{"compound": "Na2SeO4", "space_group": "#70", "system": "point defect Se(Na)^{0}, 28-site supercell", "method": "r2SCAN", "total spin magnetic moment of the cell [μ_B]": 0.999, "maximum site-projected spin moment [μ_B]": 0.521}